SrNiGe2 [P2/m] / vdW-DF3-opt2 / density of states within about 0.4 eV of the Fermi energy: 0.516 states/eV per atom
D022 TaPd3 [I4/mmm] / HISS / density of states within about 0.4 eV of the Fermi energy: 0.259 states/eV per atom
Zr2AuZn [P4/mmm], neutral Zn-on-Au antisite, 32-atom host supercell / r2SCAN+SOC / density of states within about 0.4 eV of the Fermi energy: 0.902 states/eV per atom
Y2TiNbSi2 [P-4m2], neutral Si vacancy defect, 24-atom host supercell / r2SCAN meta-GGA / density of states within about 0.4 eV of the Fermi energy: 0.664 states/eV per atom / largest atomic spin magnetic moment: 0.516 Bohr magnetons